Relaxed structures from a DFT study of As on Ga's site next to Be on Ga's site in GaAs (F-43m)

They can include metastable forms and reference structures, such as a clean host or a free molecule. Learned potentials proposed many of the starting structures, and made any amorphous part.

A periodic cell (As129BeGa126, charge +1), relaxed in DD-r2SCAN (8.6% exact exchange):
256
Lattice="-11.3151 11.3151 11.3151 11.3151 -11.3151 11.3151 11.3151 11.3151 -11.3151" pbc="T T T"
Ga 11.313 11.312 -11.311
As 12.724 9.9 -9.892
As 9.898 12.727 -9.895
Ga 11.311 8.479 -8.478
As 12.733 7.07 -7.07
As 9.89 9.904 -7.055
As 7.076 12.718 -7.058
Ga 8.512 8.427 -5.667
Ga 14.139 8.487 -5.646
Ga 8.484 14.14 -5.639
As 7.083 4.232 -4.229
As 12.734 4.242 -4.241
As 4.243 7.064 -4.242
As 9.925 7.071 -4.229
As 7.09 9.915 -4.238
As 12.721 9.896 -4.225
As 9.886 12.705 -4.23
Ga 11.306 2.841 -2.829
Ga 16.969 2.831 -2.828
Ga 2.811 5.631 -2.767
Ga 8.489 5.669 -2.841
Ga 14.14 5.665 -2.823
As 5.689 8.472 -2.797
Ga 11.295 8.518 -2.78
Ga 5.666 14.159 -2.819
Ga 8.545 11.303 -2.72
As 1.416 1.413 -1.412
As 12.722 1.423 -1.415
As 18.386 1.415 -1.415
As 4.256 4.232 -1.402
As 15.556 4.246 -1.414
As 9.893 4.263 -1.405
As 12.723 7.075 -1.41
As 4.248 9.915 -1.396
As 1.428 12.718 -1.41
As 7.08 12.745 -1.405
As 4.245 15.565 -1.413
As 1.415 18.388 -1.415
As 7.171 7.143 -1.314
As 9.834 9.814 -1.311
Ga 11.309 0.007 -0.004
Ga 16.966 0.005 -0.005
Ga 2.824 2.819 0.015
Ga 8.481 2.835 -0.004
Ga 14.129 2.846 -0.002
Ga 19.796 2.824 0.005
Ga -0.017 5.642 0.016
Ga 5.645 5.669 0.003
Ga 11.278 5.708 0.024
Ga 16.967 5.655 0.006
Ga 2.819 8.427 0.027
Ga 14.137 8.49 0.002
Be 8.501 8.551 0.016
Ga 11.292 11.289 -0.009
Ga 2.846 14.14 -0.001
Ga 0.008 16.967 -0.004
Ga 2.825 19.8 0.005
Ga 5.765 11.303 0.059
As 9.79 7.16 1.305
As 7.174 9.814 1.349
As 7.07 -1.415 1.416
As 4.244 1.411 1.42
As 9.897 1.422 1.412
As 15.552 1.424 1.408
As 1.412 4.239 1.423
As 18.385 4.237 1.422
As 7.08 4.263 1.407
As 12.71 4.264 1.406
As -1.42 7.07 1.42
As 4.257 7.071 1.439
As 1.43 9.904 1.405
As 12.721 9.9 1.416
As -1.41 12.727 1.413
As 4.256 12.705 1.4
As 1.423 15.55 1.412
As -1.41 18.385 1.41
Ga 5.654 -2.827 2.833
Ga 11.319 -2.821 2.834
Ga 2.826 -0.003 2.836
Ga 8.482 0.007 2.824
Ga 14.129 0.018 2.812
Ga 19.798 -0.006 2.828
Ga -0.004 2.823 2.838
Ga 5.656 2.841 2.82
Ga 11.307 2.846 2.822
Ga 16.963 2.826 2.835
Ga -2.833 5.651 2.838
Ga 2.826 5.65 2.841
Ga 8.51 5.708 2.792
Ga 14.131 5.665 2.824
Ga 0.007 8.479 2.826
Ga 5.705 8.518 2.81
Ga 11.263 8.47 2.778
Ga -2.826 11.312 2.827
Ga 2.844 11.31 2.836
Ga 8.476 11.289 2.807
Ga 0.009 14.138 2.825
Ga 5.667 14.134 2.828
Ga -2.813 16.957 2.813
Ga 2.833 16.969 2.828
As 7.07 -4.243 4.245
As 9.895 -1.412 4.241
As 15.556 -1.409 4.22
As 7.07 1.423 4.237
As 12.722 1.424 4.237
As 4.245 4.242 4.248
As 9.891 4.264 4.224
As 15.554 4.251 4.239
As -4.244 7.073 4.244
As 1.416 7.07 4.248
As 7.075 7.075 4.238
As 12.703 7.081 4.217
As -1.407 9.9 4.238
As 4.261 9.896 4.236
As 9.901 9.9 4.236
As -4.241 12.728 4.246
As 1.421 12.725 4.24
As 7.08 12.717 4.234
As -1.407 15.554 4.242
As 4.245 15.551 4.238
As 12.743 -4.247 4.257
As 4.239 -1.415 4.25
As 1.411 1.41 4.25
As -1.418 4.235 4.253
Ga 14.126 -2.772 5.641
Ga 11.297 0.018 5.643
Ga 16.922 0.018 5.644
Ga 8.484 2.846 5.643
Ga 14.13 2.847 5.645
Ga 11.31 5.665 5.645
Ga 14.126 8.485 5.641
Ga -5.597 16.947 5.641
Ga 11.309 -5.655 5.663
Ga 8.479 -2.825 5.657
Ga 0.006 -0.005 5.673
Ga 5.655 0.007 5.654
Ga 2.828 2.827 5.662
Ga -0.001 5.654 5.663
Ga 5.663 5.665 5.654
Ga -2.825 8.485 5.655
Ga 2.84 8.487 5.654
Ga 8.488 8.49 5.652
Ga -5.657 11.308 5.655
Ga 0.006 11.312 5.656
Ga 5.662 11.317 5.657
Ga 11.313 11.31 5.653
Ga -2.815 14.134 5.653
Ga 2.832 14.142 5.658
Ga 8.486 14.138 5.653
Ga 0.012 16.965 5.655
Ga 5.656 16.969 5.657
As 12.742 -7.062 7.07
As 4.243 -4.245 7.074
As 9.893 -4.244 7.073
As 7.068 -1.411 7.071
As 12.706 -1.409 7.071
As 4.242 1.414 7.075
As 9.894 1.424 7.066
As 15.556 1.44 7.071
As -4.243 4.25 7.075
As 1.408 4.236 7.075
As 7.071 4.246 7.07
As 12.725 4.251 7.069
As -1.413 7.073 7.073
As 4.244 7.07 7.073
As 9.9 7.074 7.069
As 15.549 7.076 7.064
As -4.242 9.898 7.07
As 1.421 9.9 7.069
As 7.075 9.903 7.071
As 12.727 9.9 7.069
As -7.072 12.723 7.073
As -1.41 12.726 7.073
As 4.245 12.729 7.072
As 7.071 15.554 7.069
Ga 14.129 0.018 8.436
Ga 11.317 -8.486 8.493
Ga 8.478 -5.662 8.489
Ga 5.654 -2.827 8.489
Ga 11.294 -2.83 8.489
Ga 2.827 0.002 8.491
Ga 8.48 0.005 8.481
Ga -0.002 2.819 8.497
Ga 5.658 2.831 8.484
Ga 11.321 2.826 8.478
Ga -2.825 5.662 8.492
Ga 2.827 5.654 8.486
Ga 8.492 5.656 8.482
Ga 14.143 5.663 8.483
Ga -5.661 8.485 8.483
Ga 0.004 8.488 8.484
Ga 5.659 8.488 8.484
Ga 11.314 8.485 8.484
Ga -8.489 11.308 8.488
Ga -2.829 11.311 8.484
Ga 2.825 11.322 8.485
Ga 8.488 11.318 8.486
Ga -5.657 14.127 8.488
As 9.895 -7.076 9.902
As 7.068 -4.246 9.903
As 12.708 -4.246 9.908
As 4.242 -1.412 9.905
As 9.893 -1.412 9.902
As 1.404 1.402 9.909
As 7.07 1.415 9.9
As -1.411 4.246 9.904
As 4.239 4.238 9.901
As 9.908 4.237 9.9
As -4.242 7.075 9.902
As 1.416 7.072 9.899
As 7.074 7.069 9.897
As -7.075 9.898 9.903
As -1.413 9.9 9.9
As 4.241 9.904 9.897
As 9.902 9.901 9.9
As -4.242 12.725 9.903
Ga 8.479 -2.832 11.318
Ga 5.656 0.003 11.318
Ga 11.314 -0.006 11.312
Ga -2.812 2.838 11.333
Ga 2.823 2.823 11.316
Ga 8.49 2.824 11.31
Ga -5.653 5.662 11.32
Ga 0.005 5.661 11.318
Ga 5.659 5.653 11.307
Ga -2.826 8.488 11.319
Ga 2.828 8.49 11.309
Ga 8.488 8.483 11.309
Ga -5.66 11.311 11.316
As 4.24 -4.241 12.73
As 7.07 -1.414 12.731
As -1.41 1.408 12.735
As 4.24 1.418 12.736
As -4.241 4.246 12.734
As 1.416 4.244 12.734
As 7.073 4.239 12.725
As -7.072 7.073 12.732
As -1.408 7.073 12.737
As 4.243 7.071 12.722
As 1.412 9.903 12.725
As 7.072 9.903 12.722
Ga 5.654 -2.83 14.143
Ga 2.823 -0.005 14.142
Ga 0 2.826 14.145
Ga 5.663 2.829 14.147
Ga -2.827 5.661 14.15
Ga 2.834 5.66 14.139
Ga 5.659 8.485 14.123
As 7.078 7.069 15.538
As 4.24 -1.415 15.557
As 1.416 1.416 15.56
As -1.411 4.244 15.561
As 4.241 4.253 15.571
Ga 5.653 -5.653 16.973
Ga 2.832 2.82 16.977
As -1.408 1.418 18.385

A periodic cell (As129BeGa126, net moment 1 μB), relaxed in DD-r2SCAN (8.6% exact exchange):
256
Lattice="-11.3151 11.3151 11.3151 11.3151 -11.3151 11.3151 11.3151 11.3151 -11.3151" pbc="T T T"
Ga 8.462 11.294 -8.463
As 12.732 7.074 -7.075
As 9.9 9.9 -7.063
As 7.065 12.735 -7.065
Ga 8.48 8.478 -5.651
Ga 5.651 11.312 -5.651
As 12.728 4.244 -4.245
As 4.242 7.067 -4.242
As 9.895 7.065 -4.24
As 7.07 9.899 -4.241
As 4.24 12.73 -4.24
Ga 16.967 2.835 -2.836
Ga 2.827 5.649 -2.827
Ga 8.474 5.643 -2.83
Ga 14.141 5.66 -2.831
Ga 5.655 8.481 -2.828
Ga 11.311 8.482 -2.827
Ga 2.826 11.313 -2.827
Ga 8.486 11.313 -2.826
Ga 5.659 14.143 -2.828
Ga 2.84 16.972 -2.84
As 12.728 1.415 -1.415
As 18.38 1.416 -1.416
As 4.243 4.232 -1.421
As 9.898 4.24 -1.415
As 15.556 4.246 -1.415
As 1.415 7.071 -1.416
As 7.07 7.068 -1.414
As 12.728 7.071 -1.414
As 4.244 9.9 -1.413
As 9.9 9.899 -1.413
As 1.412 12.729 -1.412
As 7.073 12.729 -1.413
As 4.245 15.558 -1.416
As 1.422 18.382 -1.422
Ga 16.963 0.002 -0.002
Ga 2.825 2.808 -0.016
Ga 8.479 2.821 -0.007
Ga 14.139 2.832 0
Ga 5.653 5.65 -0.004
Ga 0 5.662 0
Ga 11.312 5.656 -0.001
Ga 2.828 8.486 0
Ga 8.485 8.483 0
Ga -0.004 11.316 0.003
Ga 5.661 11.313 0.002
Ga 2.832 14.143 -0.003
Ga 0.009 16.968 -0.01
As 12.728 -1.416 1.414
As 18.378 -1.415 1.415
As 4.256 1.413 1.398
As 9.898 1.414 1.411
As 15.554 1.416 1.415
As 1.42 4.237 1.399
As 7.073 4.243 1.411
As 12.729 4.247 1.417
As -1.414 7.074 1.414
As 4.245 7.071 1.412
As 9.902 7.072 1.415
As 1.414 9.901 1.414
As 7.077 9.901 1.418
As -1.42 12.728 1.42
As 4.244 12.729 1.414
As 1.415 15.557 1.412
As -1.413 18.374 1.413
As -1.47 1.475 1.47
Ga 2.851 0.032 2.834
Ga 8.479 -0.002 2.818
Ga 14.141 -0.002 2.829
Ga 5.66 2.829 2.824
Ga 11.313 2.828 2.826
Ga 16.966 2.831 2.829
Ga -2.831 5.667 2.83
Ga 2.833 5.655 2.824
Ga 8.487 5.657 2.826
Ga 14.14 5.667 2.836
Ga -0.001 8.489 2.83
Ga 5.66 8.486 2.828
Ga 11.317 8.485 2.832
Ga -2.84 11.317 2.84
Ga 2.829 11.316 2.828
Ga 8.497 11.313 2.836
Ga -0.002 14.143 2.828
Ga 5.659 14.145 2.827
Ga -2.834 16.964 2.834
Ga 2.83 16.98 2.815
Ga -0.023 19.788 2.837
Ga 0.024 2.859 2.851
As 4.243 -1.416 4.238
As 9.896 -1.414 4.237
As 15.556 -1.416 4.245
As 1.416 1.416 4.25
As 7.073 1.415 4.24
As 12.728 1.414 4.241
As 4.247 4.243 4.241
As 9.902 4.244 4.242
As 15.557 4.246 4.244
As -4.245 7.076 4.245
As 1.415 7.07 4.239
As 7.076 7.074 4.244
As -1.417 9.901 4.244
As 4.245 9.9 4.243
As 1.414 12.729 4.242
As 7.074 12.73 4.242
As -1.417 15.554 4.245
As 4.242 15.564 4.236
As -4.247 18.381 4.246
As -1.419 4.252 4.25
As 12.735 7.085 4.254
As 9.917 9.906 4.254
As -4.26 12.723 4.259
Ga 2.829 -2.825 5.657
Ga 8.486 -2.829 5.655
Ga 14.142 -2.834 5.66
Ga 0.001 0.002 5.667
Ga 5.659 0.002 5.656
Ga 11.312 -0.002 5.654
Ga -2.829 2.831 5.664
Ga 2.835 2.835 5.663
Ga 8.488 2.83 5.655
Ga 14.142 2.828 5.656
Ga -5.661 5.664 5.661
Ga 0.001 5.667 5.665
Ga 5.662 5.66 5.657
Ga 11.319 5.66 5.651
Ga -2.836 8.494 5.663
Ga 2.829 8.486 5.656
Ga 8.497 8.489 5.652
Ga -5.698 11.337 5.698
Ga -0.003 11.316 5.658
Ga 5.659 11.318 5.655
Ga -2.838 14.14 5.659
Ga 2.827 14.148 5.652
Ga -5.661 16.96 5.661
Ga -0.004 16.971 5.656
As 4.243 -4.242 7.07
As 9.902 -4.244 7.07
As 1.414 -1.416 7.075
As 7.072 -1.415 7.07
As 12.728 -1.415 7.071
As -1.415 1.416 7.075
As 4.246 1.416 7.073
As 9.901 1.414 7.07
As -4.245 4.246 7.073
As 1.415 4.246 7.074
As 7.078 4.249 7.073
As 12.73 4.243 7.069
As -7.07 7.082 7.07
As -1.418 7.077 7.074
As 4.245 7.073 7.072
As 9.915 7.084 7.072
As -4.253 9.903 7.071
As 1.413 9.9 7.07
As 7.076 9.899 7.071
As -1.418 12.728 7.072
As 4.241 12.731 7.069
As -4.26 15.54 7.078
As -7.163 12.64 7.163
Ga 11.399 8.498 8.425
Ga 8.49 -5.66 8.482
Ga 5.659 -2.829 8.485
Ga 11.314 -2.829 8.487
Ga 2.83 0.002 8.489
Ga 8.486 0.001 8.485
Ga 0 2.832 8.49
Ga 5.663 2.833 8.487
Ga 11.318 2.828 8.483
Ga -2.836 5.667 8.489
Ga 2.831 5.66 8.489
Ga 8.5 5.665 8.484
Ga -5.686 8.519 8.502
Ga -0.002 8.489 8.489
Ga 5.657 8.49 8.486
Be -8.46 11.275 8.459
Ga -2.838 11.314 8.485
Ga 2.825 11.317 8.484
Ga 8.481 11.347 8.463
Ga -5.696 14.098 8.46
Ga -0.004 14.143 8.483
As 9.881 9.85 9.843
As -7.145 9.987 9.8
As -9.753 12.678 9.752
As 9.915 -7.078 9.894
As 7.075 -4.246 9.899
As 4.244 -1.415 9.901
As 9.9 -1.414 9.901
As 1.414 1.415 9.902
As 7.072 1.414 9.901
As -1.418 4.247 9.901
As 4.245 4.244 9.901
As 9.902 4.242 9.899
As -4.255 7.085 9.894
As 1.414 7.071 9.901
As 7.075 7.074 9.898
As -1.418 9.902 9.9
As 4.24 9.899 9.901
As -4.253 12.727 9.897
Ga -8.426 8.497 11.231
Ga 8.463 -8.456 11.291
Ga 5.65 -5.648 11.314
Ga 2.825 -2.826 11.317
Ga 8.484 -2.826 11.315
Ga 0.001 -0.001 11.318
Ga 5.657 0.001 11.318
Ga -2.826 2.828 11.317
Ga 2.831 2.828 11.319
Ga 8.486 2.828 11.317
Ga -5.652 5.66 11.31
Ga 0.001 5.656 11.318
Ga 5.658 5.656 11.319
Ga -2.833 8.485 11.313
Ga 2.827 8.482 11.319
Ga 8.477 8.473 11.337
As -11.28 11.336 11.28
Ga -5.686 11.285 11.268
Ga -0.003 11.314 11.314
As 7.064 -7.063 12.733
As 4.24 -4.238 12.732
As 1.414 -1.413 12.732
As 7.07 -1.414 12.731
As -1.412 1.414 12.731
As 4.243 1.413 12.733
As -4.242 4.244 12.728
As 1.414 4.24 12.732
As 7.069 4.239 12.732
As -7.072 7.083 12.715
As -1.415 7.072 12.728
As 4.24 7.065 12.735
As -9.843 9.85 12.749
As -4.255 9.906 12.713
Ga -2.827 5.657 14.143
Ga -5.653 8.489 14.132
Ga -0.001 8.483 14.144
Ga 5.651 8.478 14.15
Ga 5.652 -2.821 14.151
Ga 2.83 -0.001 14.153
Ga 0.007 2.821 14.151
Ga 5.656 2.825 14.153
Ga 2.829 5.644 14.156
As 4.243 -1.412 15.567
As 1.418 1.412 15.567
As -1.412 4.243 15.557
As 4.236 4.225 15.575
As -4.244 7.074 15.554
As 1.414 7.068 15.56
Ga 2.813 -2.796 17.001
Ga 0.046 -0.03 17.001
Ga -2.825 2.829 16.97
Ga 2.855 2.783 17.011
Ga 0.004 5.65 16.977
Ga -5.657 5.66 16.968
As -1.399 1.413 18.374
As -4.242 4.243 18.383
As 1.42 4.232 18.386
As 1.514 -1.328 18.46
Ga 0.016 2.808 19.805

A periodic cell (As129BeGa126, charge -1), relaxed in DD-r2SCAN (8.6% exact exchange):
256
Lattice="-11.3151 11.3151 11.3151 11.3151 -11.3151 11.3151 11.3151 11.3151 -11.3151" pbc="T T T"
As 9.902 9.899 -7.077
As 12.732 7.045 -7.048
Ga 8.486 8.487 -5.661
Ga 14.147 8.479 -5.652
Ga 11.312 11.313 -5.659
Ga 8.482 14.143 -5.659
Ga 11.317 5.638 -5.64
As 7.071 4.244 -4.245
As 9.899 7.07 -4.244
As 15.56 7.066 -4.238
As 7.069 9.899 -4.244
As 12.729 9.899 -4.244
As 7.068 15.559 -4.243
Ga 11.316 2.82 -2.82
Ga 14.151 5.646 -2.823
Ga 8.484 5.658 -2.828
Ga 5.653 8.484 -2.83
Ga 11.315 8.483 -2.828
Ga 8.483 11.315 -2.829
Ga 5.651 14.146 -2.827
As 7.07 1.415 -1.414
As 4.248 4.25 -1.416
As 9.899 4.243 -1.413
As 15.569 4.229 -1.419
As 7.074 7.076 -1.414
As 12.73 7.068 -1.415
As 4.24 9.899 -1.414
As 9.901 9.902 -1.415
As 1.411 12.731 -1.412
As 7.069 12.73 -1.414
As 4.237 15.563 -1.415
Ga 19.735 2.819 -0.061
Ga 11.316 0.001 -0.001
Ga 2.83 2.836 -0.005
Ga 8.483 2.832 0.003
Ga 14.149 2.829 0
Ga 5.66 5.663 0
Ga 11.312 5.659 0.003
Ga 16.957 5.662 0
Ga 2.826 8.483 0
Ga 8.485 8.491 0.003
Ga 14.135 8.491 0.002
Ga 0.002 11.314 0.004
Ga 5.656 11.313 0.003
Ga 2.828 14.145 0.002
Ga -0.002 16.979 0
Ga 5.673 16.953 0.004
Ga 2.854 19.767 0.008
As 7.07 -1.416 1.415
As 4.236 1.41 1.413
As 9.898 1.414 1.413
As 15.571 1.41 1.399
As 1.408 4.242 1.409
As 7.07 4.248 1.42
As 12.729 4.243 1.413
As 18.371 4.245 1.399
As 4.242 7.072 1.416
As 9.898 7.074 1.418
As 15.548 7.078 1.414
As 1.415 9.899 1.417
As 7.07 9.901 1.418
As 12.723 9.903 1.419
As -1.414 12.731 1.412
As 4.242 12.729 1.416
As 9.902 12.724 1.42
As 7.082 15.544 1.418
As 1.413 15.56 1.414
As 4.266 18.36 1.419
As 21.12 1.492 1.456
As 1.503 21.116 1.505
Ga 11.316 -2.824 2.822
Ga 8.484 0.001 2.829
Ga 14.152 0.004 2.818
Ga 19.776 -0.008 2.834
Ga -0.006 2.836 2.832
Ga 5.652 2.828 2.827
Ga 11.313 2.829 2.827
Ga 16.968 2.829 2.821
Ga 2.825 5.655 2.826
Ga 8.481 5.668 2.84
Ga 14.137 5.661 2.831
Ga -0.002 8.483 2.828
Ga 5.655 8.486 2.836
Ga 11.305 8.494 2.839
Ga 2.833 11.312 2.835
Ga 8.483 11.314 2.841
Ga 0 14.145 2.83
Ga 5.664 14.133 2.837
Ga 2.833 16.964 2.835
Ga 2.852 -0.013 2.854
Ga 0.006 19.767 2.855
As 7.075 -4.249 4.247
As 18.385 -4.24 4.239
As 9.899 -1.414 4.242
As 15.558 -1.414 4.24
As 1.411 1.41 4.238
As 7.069 1.415 4.244
As 12.732 1.415 4.238
As -1.417 4.25 4.25
As 4.241 4.245 4.243
As 9.899 4.243 4.241
As 15.555 4.243 4.241
As 1.414 7.072 4.244
As 12.724 7.074 4.245
As -1.416 9.899 4.242
As 1.414 12.729 4.244
As -1.417 15.563 4.239
As 4.246 15.55 4.247
As 4.264 -1.42 4.266
As 18.373 1.414 4.251
As 7.075 7.088 4.258
As 4.25 9.906 4.251
As 9.895 9.902 4.256
As 7.07 12.725 4.254
Ga 8.488 -2.831 5.659
Ga 14.142 -2.828 5.653
Ga 5.671 -0.002 5.673
Ga 11.315 0.002 5.655
Ga 16.962 0.002 5.663
Ga 2.825 2.828 5.654
Ga 8.483 2.832 5.658
Ga 14.139 2.832 5.658
Ga -0.002 5.663 5.662
Ga 5.656 5.666 5.657
Ga 11.305 5.662 5.659
Ga 16.967 5.659 5.657
Ga -2.832 8.484 5.655
Ga 2.834 8.486 5.656
Ga 8.457 8.529 5.7
Ga 14.132 8.493 5.662
Ga 0.001 11.313 5.658
Ga 5.687 11.286 5.689
Ga 11.268 11.344 5.694
Ga -2.829 14.146 5.653
Ga 2.836 14.133 5.666
Ga 8.506 14.106 5.691
Ga 5.663 16.962 5.665
As 9.899 -4.246 7.07
As 15.552 -4.247 7.071
As 7.082 -1.416 7.083
As 12.727 -1.415 7.071
As -1.416 1.415 7.071
As 4.242 1.415 7.071
As 9.9 1.416 7.071
As 15.55 1.415 7.077
As 1.418 4.248 7.072
As 7.07 4.247 7.072
As 12.725 4.247 7.072
As -1.415 7.076 7.075
As 4.257 7.088 7.077
As 9.896 7.077 7.066
As 15.552 7.075 7.072
As -4.246 9.899 7.07
As 1.417 9.901 7.072
As 12.711 9.904 7.068
As 7.147 9.992 7.149
As -1.416 12.73 7.071
As 4.252 12.725 7.071
As 1.416 15.544 7.083
As 7.071 15.545 7.072
As 9.801 12.643 7.151
Ga 8.48 -5.665 8.481
Ga 14.132 -5.668 8.481
Ga 5.658 -2.831 8.49
Ga 11.312 -2.832 8.484
Ga 2.827 0.001 8.485
Ga 8.492 0.001 8.494
Ga 14.138 0 8.49
Ga 0.001 2.832 8.484
Ga 5.656 2.832 8.485
Ga 11.312 2.833 8.488
Ga -2.83 5.658 8.486
Ga 2.838 5.668 8.482
Ga 8.484 5.67 8.486
Ga 14.13 5.67 8.49
Ga -5.662 8.487 8.487
Ga 0.001 8.491 8.487
Ga 5.698 8.529 8.459
Ga 11.274 8.518 8.499
Ga -2.831 11.315 8.485
Ga 2.84 11.314 8.485
Be 8.451 11.333 8.452
Ga -5.661 14.143 8.483
Ga 5.689 14.106 8.507
As 9.722 9.943 9.724
As 7.15 12.643 9.803
As 9.892 -7.078 9.894
As 7.069 -4.246 9.901
As 12.726 -4.246 9.899
As 4.24 -1.414 9.901
As 9.904 -1.417 9.906
As 1.411 1.414 9.9
As 7.07 1.416 9.902
As -1.415 4.243 9.9
As 4.239 4.243 9.901
As 9.898 4.248 9.9
As -4.245 7.07 9.901
As 1.416 7.074 9.9
As 7.064 7.077 9.898
As 12.712 7.091 9.899
As -7.079 9.899 9.903
As -1.417 9.902 9.903
As 4.254 9.902 9.897
As 1.418 12.724 9.904
Ga 11.303 -5.664 11.305
Ga 8.482 -2.832 11.314
Ga -0.002 0.001 11.317
Ga 5.653 0.002 11.317
Ga -2.822 2.82 11.317
Ga 2.825 2.829 11.314
Ga 8.486 2.833 11.314
Ga 0.001 5.659 11.314
Ga 5.657 5.662 11.306
Ga -2.83 8.483 11.316
Ga 2.837 8.494 11.306
Ga 8.497 8.518 11.276
Ga -5.66 11.313 11.314
Ga 5.692 11.344 11.27
As 11.279 11.294 11.28
As 9.898 -4.246 12.728
As 7.069 -1.415 12.729
As 4.236 1.415 12.734
As 1.412 4.243 12.73
As 7.07 4.247 12.727
As -1.416 7.068 12.732
As 4.243 7.074 12.726
As 9.897 7.091 12.714
As 1.417 9.903 12.724
As 7.067 9.904 12.713
Ga 8.48 -5.668 14.133
Ga 5.651 -2.828 14.144
Ga 8.488 0 14.139
Ga 5.657 2.832 14.141
Ga 2.829 5.661 14.139
Ga 8.488 5.67 14.132
Ga -5.654 8.479 14.148
Ga 5.66 8.493 14.133
Ga 2.817 0.004 14.154
Ga -0.002 2.829 14.15
Ga -2.825 5.646 14.152
As 1.412 7.078 15.549
As 7.069 -4.247 15.553
As 4.238 -1.414 15.559
As 1.397 1.41 15.572
As 7.075 1.415 15.551
As -1.421 4.229 15.571
As 4.24 4.243 15.556
Ga 5.662 0.002 16.964
Ga 2.82 2.829 16.969
Ga -0.002 5.662 16.958
Ga 5.656 5.659 16.969
As 4.249 1.415 18.375
As 1.398 4.245 18.373
Ga -0.063 2.819 19.736
Ga 2.832 -0.008 19.778
As 1.454 1.493 21.122
